compound, case, theory, remark, ΔBE(Al 2p3/2) vs. the substrate peak [eV], Al 2p3/2 initial-state shift vs. the substrate line [eV], Al 2p3/2 final-state shift vs. the substrate line [eV]
hydroxylated α-Al2O3(0001) termination with 15.3 μ-OH/nm², "surface Al atom (bonded to 5 O; 1.4 Å below the adsorbate-free surface's top heavy atom) beside the adsorbed product of the step O-H* + WF6 → O-WF5* + HF, surface coverage 0.73 nm⁻²", r²SCAN ΔSCF on r²SCAN+rVV10 geometries, "its lab check passed, but had no case like this; the product may have lower forms", 0.38, 0.21, 0.17